crystal, symmetry, theory, frequency of the most intense IR-active phonon [cm-1], integrated molar absorption coefficient of the strongest IR band [km/mol], total IR intensity [km/mol], highest infrared-active longitudinal optical mode frequency [cm-1]
Ca2Pd(PO4)2, C2/m, r²SCAN, 908, 2550, 8170, 1180
indium aluminum nitride InAlN2, "Pmc21, orthorhombic", r²SCAN, 541, 795, 4013, 804